r2SCAN+rVV10 predicts that the band of the bend of NH bonded to three Ti (the 2nd highest in wavenumber of 3 such; 10 modes per cell) on TiN(111), with a full layer of NH in the places of the next N (0.9 nm² cell) (remark: such values missed their lab check in r2SCAN+rVV10; an idealized termination; less sure, as it couples to atoms that were held) has a ν̃_harm of the band's lowest-wavenumber component of 620 1/cm and a harmonic wave number of the uppermost mode in the band of 647 1/cm.
r2SCAN+rVV10 gives the band of the bend of OH bonded to Si (mixed with the motion of the slab's own bonds; Si-O stretch of OH bonded to Si; the higher in wavenumber of 2 such; 4 modes per cell) at the reacting site before the step O-H* + Hf(OMe)4 → O-Hf(OMe)3* + MeOH on OH-terminated α-cristobalite SiO2(101) with 4.9 single Si-OH groups per nm² (1.6 nm² cell) (remark: such values missed their lab check in r2SCAN+rVV10) a ν̃_harm of the band's lowest-wavenumber component of 947 1/cm, a harmonic wave number of the uppermost mode in the band of 982 1/cm, a harmonic vibrational wavenumber for light polarised along the surface normal of 949 1/cm and a harmonic wavenumber for an electric field parallel to the surface of 968 1/cm.
r2SCAN+rVV10 predicts that the band of the Si-H stretch of SiH bonded to three Si (5 modes per cell) at the reacting site before the step Si-H* + MoCl5 → Si-MoCl4* + HCl on Si(100)-(2×1)-H phase with all dimers doubly occupied as H–Si–Si–H (1.2 nm² cell) has a ν̃_harm of the band's lowest-wavenumber component of 2152 1/cm, a harmonic wave number of the uppermost mode in the band of 2162 1/cm, a harmonic vibrational wavenumber for light polarised along the surface normal of 2161 1/cm and a harmonic wavenumber for an electric field parallel to the surface of 2153 1/cm.
r2SCAN+rVV10 gives the band of the rock of GeH3 bonded to Ge (2 modes per cell) at the reacting site before the step GeH3* → GeH* + H2(g) (at the two atoms of one dimer (Ge-GeH3 and Ge-H)) on Ge(001)-2×1 with adsorbed H on all spectator sites (2.6 nm² cell) a ν̃_harm of the band's lowest-wavenumber component of 448 1/cm and a harmonic wave number of the uppermost mode in the band of 455 1/cm.
r2SCAN+rVV10 predicts that the band of the rock of NH2 bonded to Si (7 modes per cell) at the reacting site before the step N-H* + MoCl5 → N-MoCl4* + HCl on β-Si3N4(0001) with 6.0 NH2 and 6.0 NH per nm² (1.5 nm² cell) (remark: such values missed their lab check in r2SCAN+rVV10) has a ν̃_harm of the band's lowest-wavenumber component of 848 1/cm, a harmonic wave number of the uppermost mode in the band of 910 1/cm, a harmonic vibrational wavenumber for light polarised along the surface normal of 878 1/cm and a harmonic wavenumber for an electric field parallel to the surface of 865 1/cm.
r2SCAN+rVV10 gives the band of the O-C stretch of CH3 bonded to O (the lower in wavenumber of 2 such; 2 modes per cell) at the reacting site after the step O-H* + Hf(OMe)4 → O-Hf(OMe)3* + MeOH on hydroxylated (-111) surface of monoclinic HfO2 with 2.3 terminal OH/nm² and 2.3 bridging OH/nm² (1.3 nm² cell) (remark: such values missed their lab check in r2SCAN+rVV10; the product may have lower forms) a ν̃_harm of the band's lowest-wavenumber component of 1044 1/cm, a harmonic wave number of the uppermost mode in the band of 1056 1/cm and a harmonic vibrational wavenumber for light polarised along the surface normal of 1055 1/cm.
r2SCAN+rVV10 gives the band of the antisymmetric deformation of CH3 bonded to Si (6 modes per cell) at the reacting site after the step O-H* + SiMe3(NMe2) → O-SiMe3* + HNMe2 on hydroxylated (-111)-oriented monoclinic ZrO2 surface with 4.5 × 10¹⁴ bridging OH/cm² (1.3 nm² cell) (remark: such values missed their lab check in r2SCAN+rVV10; the product may have lower forms) a ν̃_harm of the band's lowest-wavenumber component of 1427 1/cm and a harmonic wave number of the uppermost mode in the band of 1461 1/cm.
r2SCAN+rVV10 predicts that the band of the antisymmetric deformation of CH3 bonded to Si (mixed with the antisymmetric deformation of CH3 bonded to Ru and Si; 2 modes per cell) at the reacting site before the step Cl* + SiMe3* → SiMe3Cl (earlier: SiMe3Cl dissociates at its bond to Cl) on bare Ru(0001) (1.0 nm² cell) (remark: such values missed their lab check in r2SCAN+rVV10) has a ν̃_harm of the band's lowest-wavenumber component of 1432 1/cm and a harmonic wave number of the uppermost mode in the band of 1440 1/cm.
r2SCAN+rVV10 gives the band of the antisymmetric deformation of CH3 bonded to Si (6 modes per cell) at the reacting site after the step Si-H* + SiMe3(NMe2) → Si-SiMe3* + HNMe2 on 4H-SiC(0001), with one H on each top Si atom (1.0 nm² cell) (remark: the product may have lower forms) a ν̃_harm of the band's lowest-wavenumber component of 1434 1/cm and a harmonic wave number of the uppermost mode in the band of 1463 1/cm.
r2SCAN+rVV10 predicts that the band of the twist of CH2 bonded to C and N (3 modes per cell) at the reacting site after the step N-H* + Hf(NEtMe)4 → N-Hf(NEtMe)3* + HNEtMe on AlN(10-10) surface with each top-layer Al capped by one NH2 and each top-layer N by one H (0.9 nm² cell) (remark: noisy force constants; the product may have lower forms) has a ν̃_harm of the band's lowest-wavenumber component of 1293 1/cm and a harmonic wave number of the uppermost mode in the band of 1327 1/cm.
r2SCAN+rVV10 gives the band of the bend of OH bonded to three Mg (6 modes per cell) at the reacting site after the step O-H* + MoO2Cl2 → O-MoO2Cl* + HCl on hydroxylated MgO(111), with 13.1 bridging OH per nm² (0.9 nm² cell) (remark: such values missed their lab check in r2SCAN+rVV10; the product may have lower forms; less sure, as it couples to atoms that were held) a ν̃_harm of the band's lowest-wavenumber component of 681 1/cm and a harmonic wave number of the uppermost mode in the band of 727 1/cm.
r2SCAN+rVV10 predicts that the band of the rock of GeH3 bonded to Si (mixed with the motion of the slab's own bonds; 2 modes per cell) at the reacting site after the step GeH4(g) → GeH3* + H* (at the two atoms of one dimer (bare Si and bare Si)) on clean Si0.75Ge0.25(001)-2×1 (2.4 nm² cell) (remark: the product may have lower forms) has a ν̃_harm of the band's lowest-wavenumber component of 467 1/cm and a harmonic wave number of the uppermost mode in the band of 477 1/cm.
r2SCAN+rVV10 predicts that the band of the umbrella of CH3 bonded to Si (3 modes per cell) at the reacting site after the step O-H* + SiMe3(NMe2) → O-SiMe3* + HNMe2 on amorphous Al2O3 with 7.2 OH per nm² (1.1 nm² cell) (remark: such values missed their lab check in r2SCAN+rVV10; one small patch, and a learned potential made the glass; the product may have lower forms) has a ν̃_harm of the band's lowest-wavenumber component of 1245 1/cm, a harmonic wave number of the uppermost mode in the band of 1263 1/cm, a harmonic vibrational wavenumber for light polarised along the surface normal of 1261 1/cm and a harmonic wavenumber for an electric field parallel to the surface of 1247 1/cm.
r2SCAN+rVV10 predicts that the band of the Si-N stretch of NH2 bonded to Si (mixed with the motion of the slab's own bonds; antisymmetric Si-N stretch of NH bonded to two Si; 3 modes per cell) on amorphous Si2N2O surface terminated with 1.7 NH2, 3.4 OH and 3.4 NH groups per nm² (1.2 nm² cell) (remark: such values missed their lab check in r2SCAN+rVV10; one small patch, and a learned potential made the glass) has a ν̃_harm of the band's lowest-wavenumber component of 875 1/cm, a harmonic wave number of the uppermost mode in the band of 909 1/cm, a harmonic vibrational wavenumber for light polarised along the surface normal of 900 1/cm and a harmonic wavenumber for an electric field parallel to the surface of 879 1/cm.
r2SCAN+rVV10 predicts that the band of the Zn-O stretch of OH2 bonded to Zn (mixed with the skeletal bend at Zn bonded to four O; 4 modes per cell) on hydroxylated wurtzite ZnO(10-10), with 3.0 terminal OH, 3.0 bridging OH and 3.0 H2O per nm² (1.3 nm² cell) (remark: such values missed their lab check in r2SCAN+rVV10) has a ν̃_harm of the band's lowest-wavenumber component of 388 1/cm and a harmonic wave number of the uppermost mode in the band of 393 1/cm.
r2SCAN+rVV10 predicts that the band of the antisymmetric W-O stretch of O bonded to three W (the higher in wavenumber of 2 such; 8 modes per cell) on W(110), with half a layer of O in threefold hollows (2×1) (1.1 nm² cell) (remark: such values missed their lab check in r2SCAN+rVV10) has a ν̃_harm of the band's lowest-wavenumber component of 429 1/cm and a harmonic wave number of the uppermost mode in the band of 464 1/cm.